Calculated properties

compound  case  theory  remark  mean Ba–X distance (X = bonded atom) [Å]  shortest bond distance involving barium [Å]  Ba effective coordination number  largest Ba displacement magnitude u_max from ideal positions [Å]  mean Zr–X distance (X = bonded atom) [Å]  shortest bond distance involving zirconium [Å]
perovskite BaZrO₃ with 2 substitutional Sc_Zr and 1 V_O in 8 formula units  lowest arrangement found, stress-free, space group P4/mmm  r²SCAN+rVV10  not checked against measurements; its symmetry isn't settled  2.950  2.872  11.4  0.03  2.097  2.072